DFT results

With PET-OMat-S (machine-learned potential), we obtain for Ca2Fe2Pb2C (space group C2/m) (remark: without LO-TO splitting) a highest zone-center phonon of 790 cm⁻¹. With r²SCAN, we obtain for tetragonal YInOSe2 (space group #129) an elastic constant C33 of 123.2 GPa, an elastic constant C44 of 23.44 GPa, a Poisson's ratio (Hill average) of 0.302, a longitudinal speed of sound in a polycrystal of 4.597 km/s, a transverse speed of sound in a polycrystal of 2.446 km/s and an elastic Debye temperature of 293.8 K. Calculations on tetragonal TaIr3Al2 (space group #123) with GGA-PBEsol yield a density of states within about 0.2 eV of the Fermi level of 0.265 states/eV per atom, a shear modulus (Hill average) of 144.5 GPa, a Young's modulus (Hill average) of 367.2 GPa, an elastic constant C11 of 476.6 GPa, an elastic constant C12 of 144.6 GPa and an elastic constant C13 of 185.2 GPa. With GGA-PBEsol, we obtain for Mg5Pd3 (space group Cmmm) a theoretical band gap of 0.00 eV. Calculations on beta1-trinickel silicide with MACE-MPA-0 (machine-learned potential) yield a bulk modulus of 210 GPa. Calculations on rhombohedral Rb2CaSe2O8 (space group #166) (biaxially strained by -1.5% in the (0001) plane) with GLLB-SC yield an electron effective mass of 0.63 electron masses. With PBEsol+SOC, we obtain for tetragonal Ir5CuAl4 (space group #123) a density of states within about 0.2 eV of the Fermi level of 0.300 states/eV per atom. With SCAN, we obtain for TiRh4Al5 (space group P4/mmm) (-2.25% biaxial strain in the (001) plane) a density of states within about 0.2 eV of the Fermi level of 0.274 states/eV per atom.